Ni [Fm-3m, #225], freestanding (111) thin film (t = 0.2 nm), 1-atom-thick layer / GGA-PBEsol / largest atomic magnetic moment 0.85 μB / net sum of the atomic magnetic moments (per 1-atom cell) 0.85 μB
one He atom on free-standing graphene with a four-atom hole (one C and its three neighbours), at the saddle point for passage through the sheet / r²SCAN+rVV10 / deformation energy of the sheet 0.01 eV
Ta(C) Σ3 (112)/[1-10] symmetric tilt grain boundary, bcc Ta host with C at the boundary, 0.80 nm² per solute atom / RPBE (remark: the same calculation in r2SCAN missed its lab check) / segregation energy from an interstitial site in bulk Ta (negative if bound) (most stable site) -0.48 eV
threefold-coordinated C atom with one dangling bond and three Si neighbours, near the interface between SiO2 and 4H-SiC(1-100), 1.2 Å into the 4H-SiC from interface 2, total charge 0, reaction: C• + H2 → C-H + H / RPBE (remark: one path at one site in one model; the same calculation in HSE06 missed its lab check) / energy of the initial state relative to the neutral dangling bond alone and H2 in the gas 0.04 eV / energy of the transition state relative to the neutral dangling bond alone and H2 in the gas 1.06 eV / energy of the final state relative to the neutral dangling bond alone and H2 in the gas 0.49 eV / reaction energy from separated reactants to separated products 0.39 eV